Computed values

diffusion of the Al self-interstitial along the Σ3 (112)[1-10] symmetric tilt grain boundary in CsCl-type IrAl by GGA-PBEsol (remark: not checked against measurements) → defect segregation energy, E_seg, from the IrAl bulk to the boundary (negative for attraction) -3.08 eV